DFT results

Ti2Ge3Si (space group C2221), dilute As solute by DFT-r2SCAN → solution enthalpy ΔH_sol of arsenic -0.48 eV, solution energy of As at the solubility limit 0.32 eV, lattice volume change per dissolved arsenic atom 2.6 Å3, heat of solution at saturation minus that from the element 0.80 eV
HfTi5N5 (space group C2/m), dilute As dopant by DFT-r2SCAN → solution enthalpy ΔH_sol of arsenic 1.99 eV, solution energy of As at the solubility limit 3.94 eV, lattice volume change per dissolved arsenic atom 13.5 Å3